Computed values

When nitrogen-site platinum in NbN [P-6m2, #187] (rich limits from the elemental reference phases or the onset of spontaneous vacancy formation, neglecting secondary compound phases) is calculated with optB86b-vdW on r2SCAN geometries (remark: not checked against measurements), the solution energy of Pt under Nb-rich conditions, relative to bulk Pt is 6.50 eV and the solution energy of Pt under N-rich conditions, relative to bulk Pt is 9.17 eV.
When polar orthorhombic (Pca21) ZrO2 with Y on 3.12% of the cation sites and V on 3.12% of the cation sites (stress-free, one quasi-random Zr30YVO64 cell, uniform polarization reversal with oxygen crossing the cation planes, through Pbcm) is calculated with HSE06 on r2SCAN+rVV10 geometries, the calculated E_gap (at the transition state) is 3.2 eV.
We ran optB88-vdW on rev-vdW-DF2 geometries on an ordered monolayer of the sulfonic acid C10H5F17O3S (R-SO3H → RSO3* + H*, R = 1H,1H,2H,2H-perfluorodecyl, H* on a surface anion) on adsorbate-free wurtzite-structure ZnO(10-10) (surface density 2.39 molecules per nm², 2 in each cell) (remark: this kind of calculation missed its lab check; such changes were mostly too negative) and found that its work function change upon coating (vacuum level shift, no band bending) is 0.60 eV.
When Hf0.5Zr0.5O2 (polar orthorhombic, No. 29) doped with La and P on 3.12% and 3.12% of the cation sites respectively (zero external stress, random alloy modelled by one Hf15Zr15LaPO64 SQS) is calculated with r2SCAN+rVV10 (remark: not checked against measurements), the lattice parameter a is 5.272 Å, the b is 5.054 Å and the lattice constant c is 5.100 Å.
When the gas-phase dissociative electron attachment e⁻ + LaH(NMe2)2 → La(NMe2)2⁻ + H is calculated with ωB97M-V//ωB97X-D3(BJ) (remark: not checked against measurements), the Eth (thermochemical, 0 K) is 2.41 eV.
When the complex formed by zirconium-site niobium and zirconium-site lanthanum in monoclinic ZrO2 (charge 0, atom: O with 1 Nb at 1.94 Å and 2 Zr at 2.15 to 2.21 Å, 1.9 Å from the defect) is calculated with r2SCAN ΔSCF (remark: such values missed their lab check), the O 1s binding energy shift with respect to the corresponding site in the pristine bulk is 0.43 eV, the O 1s core-level binding energy shift relative to the average over O sites in the perfect crystal is 0.20 eV, the initial-state contribution to the O 1s core-level shift relative to the same site in the perfect crystal is 0.59 eV and the ΔEB(O 1s) due to final-state effects (vs. the same site in the pristine host) is -0.16 eV.
We ran r²SCAN on an O atom (bonded to 2 In and 2 Zn; 3.28 Å from the defect) at interstitial H (charge -1; as a hydroxyl; nearest metals Ga at 2.5 Å, In at 2.6 Å, In at 2.7 Å, Zn at 2.8 Å and In at 2.8 Å) in non-crystalline In–Ga–Zn oxide with [In]:[Ga]:[Zn] = 3:1:1 (remark: not checked against measurements; a learned potential made the glass; it may ionize in a larger cell; metals trap two of the electrons, and in HSE06 such forms are almost never as stable as charge +1; without the cell's charged background, about 0.2 eV higher per unit of positive charge; with the core hole its sign may differ) and found that its initial-state chemical shift of the O 1s binding energy from its mean in the defect-free film is 0.06 eV and its initial-state O 1s core-level binding energy shift relative to the same atom in the defect-free structure is 0.20 eV.
When Sr on Hf's site next to interstitial H in HfO2 [Pca21] (charge 0, spin 1/2, about C1 symmetry, nucleus: Hf with 7 O at 2.01 to 2.27 Å, 3.99 Å from the atom with the most spin) is calculated with r2SCAN on HSE06 geometries (remark: this charge is never the stable one; the electron may be partly the host's own), the Voronoi spin population of the atom is 0.008 electrons.